{"formula": "hexagonal La2O3", "sg": "No. 164", "case": "vacancy on the O sublattice, O site with 6 La ligands, mean bond length 2.73 Å, net spin moment 1 μB when the charge is +1 and 0 μB when it is 0", "xc": "DD-r²SCAN + one-dimensional multiphonon theory with HSE06 coupling", "remark": "other routes probably dominate; such values missed their lab check badly, and real capture can be far faster", "σn (direct multiphonon, 300 K, q = +1) [cm²]": 1.2e-16}
{"formula": "bare Co(0001) slab", "case": "Si atom (bonded to 2 N and 2 C) of intact adsorbed SiMe2(NMe2)2, adsorbate coverage of 1.19 per nm²", "xc": "r²SCAN on r²SCAN+rVV10 geometries", "remark": "the hole is probably overscreened in this small cell", "final-state Bader charge of Si, including the core-hole charge [e]": 2.32, "screening electrons gained by the adsorbate with the core hole (Bader count, which overstates charge transfer)": 0.47}
{"formula": "MoCl4 adsorbed on Mo(110) precovered with 14.3 Zn per nm²", "case": "1.12 nm² cell", "xc": "rev-vdW-DF2", "remark": "this method missed its lab check on clean surfaces", "E_ads (negative if bound) [eV]": -2.10}
{"formula": "Al", "sg": "No. 225", "case": "(111)[11-2] shear at a constant hydrostatic pressure of 8 GPa, other stress components relaxed, stress and strain relative to the hydrostatic state", "xc": "GGA-PBEsol", "Cauchy shear stress at 1.4% shear strain [GPa]": 0.62, "Cauchy shear stress at 3.5% shear strain [GPa]": 1.50, "Cauchy shear stress at 7% shear strain [GPa]": 2.84, "Cauchy shear stress at 10.5% shear strain [GPa]": 3.70, "Cauchy shear stress at 14% shear strain [GPa]": 4.23}
{"formula": "amorphous SiO2 surface bearing 4.1 OH groups per nm²", "case": "reaction O-H* + MoF6 → O-MoF5* + HF at a full inhibitor layer of bis(dimethylamino)dimethylsilane (bound by SiMe2(NMe2)2 + H* → SiC4H12N* + C2H7N; 2.1 per nm²), A = 1.45 nm² per cell", "xc": "HSE06-D3(BJ)//r²SCAN+rVV10", "remark": "not checked against measurements; one patch of a glass that a learned potential made; the slab has a lower form", "reaction energy with the products still adsorbed, referenced to the separated reactants [eV]": 0.63}
{"formula": "H-passivated Si0.5Ge0.5(100)-2×1 surface with one H atom per dimer atom", "case": "band of the bend of GeH bonded to Ge and two Si (2 modes per cell) at the reacting site before the step Si-H* + Hf(NMe2)4 → Si-Hf(NMe2)3* + HNMe2, in-plane cell area of 1.2 nm²", "xc": "GGA-PBEsol", "remark": "not checked against measurements; one random arrangement of the alloy", "integrated IR absorption intensity per cell, polarised along the surface normal [km/mol]": 0.3}
{"formula": "gaseous Cu(OMe)2", "case": "name: dimethoxocopper", "xc": "r²SCAN-D4//ωB97X-D3(BJ)", "remark": "not checked against measurements; the double hybrid and the other functionals disagree", "vertical electron affinity [eV]": 1.78, "adiabatic electron affinity (EA_a) [eV]": 2.05, "E(neutral) − E(anion) at the anion's equilibrium geometry [eV]": 2.51}
{"formula": "amorphous TiO2 surface bearing 4.1 OH groups per nm²", "case": "tetrakis(dimethylamido)hafnium adsorbed on a full inhibitor layer of aniline (bound by aniline + OH* → C6H6N* + H2O; 2.7 per nm²), less one molecule per cell,, 1.46 nm² slab cell, gas phase at 10 Pa", "xc": "transition-state theory on optB88-vdW//r²SCAN+rVV10", "remark": "not checked against measurements; one patch of a glass that a learned potential made; with estimated vibrations", "log10(equilibrium coverage) of the molecularly adsorbed species at 250 °C, as a fraction of sites and with reactions neglected": 0.0}
{"formula": "substitutional Pt at a site 2.3 Å below the Pd(111) surface", "xc": "rev-vdW-DF2", "remark": "this method missed its lab check on pure metals", "energy to replace one palladium atom with platinum using the elemental solids as reservoirs [eV]": -0.06, "E_seg (vs. equivalent site 4.5 Å deep, negative when this site is preferred) [eV]": 0.04}
{"formula": "hydrogen interstitial (H_i) in amorphous Ga-Zn oxide with Ga:Zn = 2:1", "case": "168-atom cell, configuration 5", "xc": "r²SCAN", "remark": "a learned potential made the glass; not checked against measurements; the RPA puts such levels lower in energy", "(+1/-1) transition level below the conduction band minimum (most stable site for each charge state, hydride only for charge -1) [eV]": 0.04, "energy of the conduction band minimum relative to the (+1/-1) transition level, between each charge state's most favourable site [eV]": 0.04}
{"formula": "HCHO adsorbed on fluorinated monoclinic HfO2(-111), with 18.3 F per nm²", "case": "coverage 0.76 per nm², intact", "xc": "RPBE-D3//r²SCAN+rVV10", "remark": "not checked against measurements; the surface is metastable, as it has a lower form; a bond of the surface opens", "adsorption energy E_ads (negative = exothermic) [eV]": -0.54}
{"formula": "GaAs(110) (clean surface)", "case": "surface Ga atom (bonded to 3 As, and to O of the adsorbate; 0.5 Å below the adsorbate-free surface's top heavy atom; one of 2 alike) beside intact adsorbed MoO2Cl2, adsorbate coverage of 0.74 per nm²", "xc": "r²SCAN ΔSCF on r²SCAN+rVV10 geometries", "remark": "its lab check passed, but had no case like this; its calibration, in a metal, may not carry over", "Ga 2p3/2 XPS peak position on a binding-energy scale zeroed at the adsorbate-free surface's vacuum level and calibrated with one measured line [eV]": 1121.93}
{"formula": "gaseous CoCp(CO)(thf)", "case": "thf: tetrahydrofuran", "xc": "PBE0-D3(BJ)", "remark": "a ground state's spin is unsure", "shortest Co-C bond in the coordination sphere of the central atom [angstrom]": 1.780, "r_max(Co–C), central atom to ligand [angstrom]": 2.260, "d_Co-O (central atom-ligand bond) [angstrom]": 2.180, "intrinsic atomic orbital charge on the central Co [e]": 0.87, "q(Co) of the central atom from Bader analysis [e]": 0.80}
{"formula": "bare (100)-oriented silicon surface with asymmetric dimers in a primitive (2×2) pattern", "case": "F atom (bonded to Ta; F-Ta 1.83 Å) of intact adsorbed TaF5, adsorbate coverage of 0.85 per nm²", "xc": "r²SCAN on r²SCAN+rVV10 geometries", "remark": "partly dissociated, with a bond stretched by over 18%; less sure, as electrons probably drifted into a level that the hole pulls down", "final-state Bader charge of F, including the core-hole charge [e]": 0.07, "screening electrons gained by the adsorbate with the core hole (Bader count, which overstates charge transfer)": 0.44}
{"formula": "Ta_1 on clean TiN(100)", "xc": "rev-vdW-DF2", "remark": "the same calculation in r2SCAN+rVV10 missed its lab check on metal adatoms; the program warned about an electronic state", "energy change on adsorbing an isolated atom on the surface (negative if bound) [eV]": -4.366}
{"formula": "t-phase (P42/nmc) ZrO2 with Al dopants on 6.25% of cation sites and both compensating (1.56%) and uncompensated (1.56%) vacancies on the O sublattice", "case": "cell and ions relaxed to zero stress, single Zr30Al2O62 SQS cell", "xc": "DFT-LDA", "remark": "not checked against measurements", "average ion-clamped dielectric constant ε∞": 5.77}